Computed values

crystal & case & functional & remark & substitution energy (H taken from gaseous ½ H2, Si returned to solid Si) [eV] & segregation energy (from the like site 4.5 Å deep, negative if this site is favored) [eV] \\
\hline
H in place of one Si atom in the top plane of the Mo/Si-terminated tetragonal MoSi2(110) surface & H sits at the side of the vacancy, whose formation is included & r²SCAN+rVV10 on rescaled rev-vdW-DF2 geometries & the same calculation in rev-vdW-DF2 missed its lab check on pure metals & 0.91 & -1.46 \\